Computed values

PBEsol ΔSCF on r2SCAN geometries predicts that a B substitutional on Ga adjacent to an As vacancy (B$_\text{Ga}$–V$_\text{As}$) in GaAs (charge +1, atom: Ga with 3 As at 2.50 to 2.62 Å and 1 Ga at 2.90 Å, 2.0 Å from the defect) (remark: such values missed their lab check, which had only other elements; one k-point can split like atoms by about 0.3 eV) has a Ga 2p core-level shift relative to the perfect crystal of -0.02 eV.
r2SCAN ΔSCF predicts that a Ga atom (neighbours O at 1.82, 1.84 and 1.89 Å; H at 1.64 Å; nearest metal In at 3.16 Å; 1.64 Å from the defect) at an O vacancy holding two H (charge 0; as two H on metals; the missing O was bonded to 2 In and 1 Ga; nearest metals Ga at 1.7 Å, In at 2.0 Å, In at 2.4 Å, Ga at 3.3 Å and Zn at 3.8 Å) in reduced-density amorphous InGaZnO$_4$ (ρ = 4.75 g cm⁻³) (remark: not checked against measurements; a learned potential made the glass) has a gallium 2p core-level binding energy minus its mean value in the film without defects of 0.29 eV.
PBEsol ΔSCF on r2SCAN geometries predicts that F in an interstitial position (F$_\text{i}$) in GaN (charge +1, atom: Ga with 4 N at 1.88 to 2.44 Å and 1 F at 1.92 Å, 1.9 Å from the defect) (remark: such values missed their lab check, which had only other elements) has a Ga 2p core-level shift relative to the perfect crystal of 0.88 eV.
HSE06 ΔSCF on r2SCAN geometries gives a Ga atom (neighbours O at 1.89, 1.96, 2.04 and 2.07 Å; H at 1.52 Å; nearest metal Ga at 2.86 Å; 1.52 Å from the defect) at interstitial H (charge -1; as H on metal; nearest metals Ga at 1.5 Å, Ga at 2.9 Å, Ga at 2.9 Å, Ga at 3.0 Å and Ga at 3.3 Å) in amorphous form of Ga$_2$O$_3$ (remark: not checked against measurements; a learned potential made the glass; usually not the lowest form at this charge; without the cell's charged background, about 0.2 eV higher per unit of positive charge) a gallium 2p core-level binding energy minus its mean value in the film without defects of -0.91 eV.
HSE06 ΔSCF on r2SCAN geometries predicts that a Ga atom (neighbours O at 1.82, 1.88 and 1.88 Å; H at 1.63 Å; nearest metal Zn at 3.15 Å; 1.63 Å from the defect) at an O vacancy holding one H (charge -1; as H on metal; the missing O was bonded to 2 Ga and 1 Zn; nearest metals Ga at 1.7 Å, Ga at 1.9 Å, Zn at 2.4 Å, Ga at 2.6 Å and Ga at 3.7 Å) in amorphous In-Ga-Zn oxide (In:Ga:Zn = 2:1:1) (remark: not checked against measurements; a learned potential made the glass; the structure isn't a minimum in HSE06; metals trap two of the electrons, and in HSE06 such forms are almost never as stable as charge +1; without the cell's charged background, about 0.2 eV higher per unit of positive charge) has a gallium 2p core-level binding energy minus its mean value in the film without defects of 0.30 eV.
r2SCAN ΔSCF predicts that a Ga atom (neighbours O at 1.84, 1.92, 1.95, 2.02 and 2.17 Å; nearest metal Zn at 3.08 Å; 2.49 Å from the defect) at interstitial H (charge +1; as a hydroxyl; nearest metals Ga at 2.5 Å, Zn at 2.6 Å, In at 2.8 Å, In at 2.8 Å and In at 3.0 Å) in amorphous In-Ga-Zn oxide (In:Ga:Zn = 2:2:1) (remark: not checked against measurements; a learned potential made the glass; without the cell's charged background, about 0.2 eV higher per unit of positive charge) has a gallium 2p core-level binding energy minus its mean value in the film without defects of 0.42 eV.
r2SCAN ΔSCF gives a Ga atom (with a share of the trapped electrons; neighbours O at 1.90, 1.92 and 1.92 Å; nearest metal Zn at 2.45 Å; 1.6 Å from the defect) at an O vacancy (charge 0; the missing O was bonded to 1 Ga and 2 Zn; nearest metals Zn at 1.6 Å, Ga at 1.6 Å, Zn at 2.2 Å, Zn at 2.6 Å and Ga at 3.3 Å) in amorphous 1:3:6 indium-gallium-zinc oxide (remark: not checked against measurements; a learned potential made the glass) a gallium 2p core-level binding energy minus its mean value in the film without defects of -0.45 eV.
LAK ΔSCF on r2SCAN geometries gives a Ga atom (with a share of the trapped electrons; neighbours O at 1.89, 1.92 and 1.94 Å; nearest metal Ga at 2.72 Å; 1.59 Å from the defect) at an O vacancy (charge 0; the missing O was bonded to 1 In and 2 Ga; nearest metals Ga at 1.6 Å, Ga at 1.7 Å, In at 2.2 Å, In at 3.3 Å and Ga at 3.5 Å) in amorphous In-Ga-O with In:Ga = 1:2 (remark: not checked against measurements; a learned potential made the glass) a gallium 2p core-level binding energy minus its mean value in the film without defects of -0.81 eV.